First-principles data

With LDA, we obtain for Al₅P₄As in No. 82 (0.5 GPa) a calculated smallest direct gap of 1.788 eV.

Calculations on Sc₄Se₃STe₂ in No. 5 with PBEsol yield a calculated smallest direct gap of 0.817 eV.

With mBJ, we obtain for 3R-LaCuO₂ (+1% uniaxial deformation along [112̄0]) a calculated smallest direct gap of 2.840 eV.

Calculations on BiSbOS₂ in No. 129 with HISS+SOC yield a calculated smallest direct gap of 0.471 eV.

With HSE06+D3, we obtain for CaClI in No. 12 (-1.5% uniaxial deformation along [001]) a calculated smallest direct gap of 5.383 eV, an energy relative to the unstrained cell of 1.210 meV/atom and a uniaxial stress, positive in tension of -0.459 GPa.

With HSE06+D3, we obtain for rhodium(III) bromide in No. 12 (4 GPa) a calculated smallest direct gap of 2.452 eV.

With r2SCAN+D3(BJ), we obtain for HgZn₄STe₄ in No. 160 (+1% uniaxial deformation along [11̄00]) a calculated smallest direct gap of 0.232 eV.

Calculations on tellurium disulfide in No. 5 (+3.6% biaxial (100) strain at constant perpendicular cell length) with OFR2 yield a calculated smallest direct gap of 1.203 eV.

With r2SCAN50, we obtain for TeSe3O in P1 (+2% biaxial strain in the (010) plane) a calculated smallest direct gap of 4.620 eV.

Calculations on HgGeS in No. 156 ((0001) plane strained biaxially by -1.2%) with optB86b-vdW yield a calculated smallest direct gap of 1.476 eV.

With r2SCAN, we obtain for cubic double perovskite strontium aluminum niobate ((111) plane strained biaxially by +1%) a calculated smallest direct gap of 3.371 eV.

With r2SCAN+rVV10+SOC, we obtain for InGa₄P₂As₃ in No. 160 a calculated smallest direct gap of 1.004 eV.

With HSE06+D3(BJ), we obtain for AsF4 in P1 (at 1.5 GPa) a calculated smallest direct gap of 7.146 eV.

Calculations on CF₅NS₂ in No. 2 (1 GPa) with LDA yield a calculated smallest direct gap of 3.111 eV.

Calculations on PdSnSe₄ in No. 12 with PBEsol0 yield a calculated smallest direct gap of 1.404 eV.

Calculations on RbNa₂BiBr₆ in No. 146 with TASK yield a calculated smallest direct gap of 4.868 eV.

With PBEsol, we obtain for AcHgO6I in P312 (+3% biaxial strain in the (0001) plane) a calculated smallest direct gap of 1.376 eV.

With HSE06+D3(BJ), we obtain for Ti2S4Br3Cl in P1 (on the lattice of Hf2S4Br3Cl) a calculated smallest direct gap of 1.933 eV.

Calculations on Mg₃Cd₃S₄Se₂ in No. 99 with optB88-vdW yield a calculated smallest direct gap of 1.109 eV.

Calculations on CaZn₄Se₄Te in No. 44 (strained +4.5% in shear between [100] and [010]) with DD-r2SCANH+SOC yield a calculated smallest direct gap of 2.243 eV.

With GW (G₀W₀@r2SCAN), we obtain for Cd5HgS5Se in P3m1 a calculated smallest direct gap of 1.007 eV.

With HSE06, we obtain for HgZn₃Se₂Te₂ in No. 160 (+2% uniaxial deformation along [11̄00]) a calculated smallest direct gap of 0.429 eV, an energy relative to the unstrained cell of 2.015 meV/atom and a uniaxial stress, positive in tension of 1.175 GPa.

Calculations on GaPSSe3 in P1 (+0.5% biaxial strain in the (001) plane) with HISS yield a calculated smallest direct gap of 3.379 eV.

As measured, SiC (3C, F-43m) at ambient pressure has a smallest direct gap of 6.0 eV (298 K). Calculations on 4H-silicon carbide (5 GPa) with mTASK yield a calculated smallest direct gap of 4.269 eV.

Measurements on InSe (hexagonal layered) find a smallest direct gap of 1.4 eV. With r2SCAN+D3(BJ), we obtain for monoclinic indium monoselenide a calculated smallest direct gap of 1.616 eV.

With HSE06, we obtain for MnHfO₃ in No. 148 a calculated smallest direct gap of 5.010 eV and a largest spin moment on one atom of 4.421 μB.

Calculations on LuIn₂Ga₂N₅ in No. 44 with LDA yield a calculated smallest direct gap of 0.868 eV.

With PBEsol, we obtain for SrPb5Te6 in C2/m a calculated smallest direct gap of 0.994 eV.

Calculations on Al3PAs2 in P3m1 (on the lattice of Al3PSb2) with GW (G₀W₀@r2SCAN) yield a calculated smallest direct gap of 1.945 eV.

Calculations on Ga₄C₃ in No. 166 with PBEsol yield a calculated smallest direct gap of 1.197 eV.

Calculations on Ba₂AgAs in No. 166 with HSE06 yield a calculated smallest direct gap of 1.226 eV.

Calculations on Mg₂Hg₂S₃Se in No. 160 ((112̄0) plane strained biaxially by -3%) with LDA yield a calculated smallest direct gap of 0.202 eV.